Formula & Space group & Functional & Enthalpy of formation [eV per atom] \\
\hline
trigonal Nb5C3Te4 & P-3m1 & DFT (PBE) & -0.50 \\
monoclinic Ag3O4 (trisilver tetroxide) & P2_1/c & DFT (PBE) & -0.03 \\